According to GGA-PBE, the neutral Ge_Si defect (3-fold site) in trigonal Si₂CGe (P3m1, No. 156) (36-atom cell) has a density of states within about 0.4 eV of the Fermi energy of 0.172 states/eV per atom.